{"formula": "ZnCd3Te4 (zinc cadmium telluride)", "sg": "P-43m, No. 215", "xc": "bond-order (force field)", "highest zone-center phonon frequency of the computed cell [cm⁻¹]": 219.9, "energy of mixing ΔE_mix (reference states: ZnTe and CdTe, both in space group F-43m) [meV atom⁻¹]": 10.14}